Calculations on Mo₂TiTaNb₃ in R3̄m, rhombohedral (2/2 SL) with r2SCAN+D3(BJ) yield a heat of formation of -0.09 eV per atom. With r2SCAN+D3(BJ)-ATM, we obtain for NbTe₂ in P6̄m2, hexagonal (remark: doubtful: it includes the strain energy of another functional's geometry) a heat of formation of -0.53 eV per atom. Calculations on Sr3MgSe4 in P4/mmm with LDA (remark: doubtful: it includes the strain energy of another functional's geometry) yield a heat of formation of -1.81 eV per atom. With r2SCAN+SOC, we obtain for InHf₂C in R3̄m, rhombohedral (remark: doubtful: it includes the strain energy of another functional's geometry) a heat of formation of -0.82 eV per atom. With r²SCAN, we obtain for Ti₃S in Cmcm, orthorhombic a heat of formation of -0.94 eV per atom. With RPA@PBEsol, we obtain for CsCl-type MnNi (remark: doubtful: it includes the strain energy of another functional's geometry) a heat of formation of -0.16 eV per atom. With PBEsol, we obtain for Cu₂SrBaGe₄ in C2/m, monoclinic (2/2 SL) a heat of formation of -0.45 eV per atom. With PBEsol, we obtain for LaAuCuGa2 in P4/nmm a heat of formation of -0.58 eV per atom. With RPA@r2SCAN, we obtain for Mg₂C₃ in C2/m, monoclinic a heat of formation of 0.08 eV per atom. When Mg2C3 (Pnnm) is measured, the formation enthalpy is 79.5 kJ/mol (298 K). With PBEsol, we obtain for Sc₂GeTe in R3̄m, rhombohedral a heat of formation of -1.07 eV per atom. With RPA@r2SCAN, we obtain for L10 IrTa a heat of formation of -0.63 eV per atom. With AM05, we obtain for Mg2Ag2AsP in P4/nmm (4 + 4 superlattice) (remark: doubtful: it includes the strain energy of another functional's geometry) a heat of formation of -0.28 eV per atom.